Computed values

Task: estimate the PBEsol on HSE06 geometries result for a Ca–Li defect pair (Ca(Ga)–Li(Ga)) in β-Ga2O3 (charge -2, spin 1/2, on the Ga site with 4 O at a mean 1.84 Å and the Ga site with 6 O at a mean 2.00 Å, about C1 symmetry, nucleus: O with 2 Ga at 1.78 to 1.84 Å and 1 Li at 1.84 Å, 2.66 Å from the atom with the most spin).
Answer: isotropic ¹⁷O hyperfine constant A_iso -12.5 MHz, ¹⁷O dipolar hyperfine coupling T (A∥ = a_iso + 2T) -24.1 MHz, ¹⁷O quadrupolar coupling constant CQ -4.58 MHz and net spin within the atom's Voronoi cell 0.155 electrons

Task: estimate the r2SCAN+rVV10 result for a capacitor at V = 0 (film: wurtzite Al0.67Sc0.33N (0001), both electrodes: TiN (111) with Ti termination) (8 cation planes thick, ordered alloy with zigzag chains of the rarer cation, rock-salt TiN strained to fit the film, abrupt single-domain model, polarized from bottom to top, with one added N atom in the layer of cation plane 7 from the bottom, one per 55 Å², neutral cell, planes counted from the interface that the polarization points away from) (remark: not checked against measurements; the electrode is strained by up to 5.6%; the defect may be spread over several sites).
Answer: layer-resolved density of states at EF for cation layer 1 0.051 per eV per cation, layer-resolved density of states at EF for cation layer 2 0.0076 per eV per cation, layer-resolved density of states at EF for cation layer 3 0.00083 per eV per cation, layer-resolved density of states at EF for cation layer 4 0.00014 per eV per cation, layer-resolved density of states at EF for cation layer 5 0.00015 per eV per cation and layer-resolved density of states at EF for cation layer 6 0.00088 per eV per cation